First-principles data

Calculations on Mg8Hg7RuSe8S7Cl (No. 8) with HSE yield a theoretical bandgap energy of 0.17 eV.
Calculations on Li2NiSn (No. 216) with r2SCAN+rVV10 yield a formation energy of -0.32 eV per atom.
With HSE, we obtain for vanadium(V) oxide (V2O5) (No. 85) (element: Li) an average binding energy of interstitial Li of 3.33 eV, a mean lithium intercalation potential of 3.33 V, a volume expansion upon Li insertion of 9.7 % and a theoretical band gap after filling with lithium of 3.22 eV.
With r²SCAN, we obtain for the LuRh2B2(001) surface (No. 139) a work function of 1.84 eV.